Simulation summary

According to PBEsol, ScInAlN3 (P3m1) (+2.4% uniaxial strain along [0001], other dimensions held) has a hole mass (harmonic mean over directions) of 0.491 m_e, an energy relative to the unstrained cell of 4.926 meV/atom and a uniaxial stress, positive in tension of 5.185 GPa.
At the r2SCAN level, Cs2CaZn2Te4 (C2/m) shows an electron effective mass of 0.39 electron masses.
At the PBEsol level, ZnGa2GeO6 (R3) (in the ZnIn2GeO6 lattice) shows a shear modulus (Hill average) of 34.73 GPa, a Young's modulus (Hill average) of 72.23 GPa, an elastic constant C11 of 179.5 GPa, an elastic constant C12 of 69.01 GPa and an elastic constant C13 of -38.50 GPa.
At the PBEsol level, BaCu2InS4 (barium copper indium sulfide) (I-42m) shows a volume of 21.6 Å³ per atom.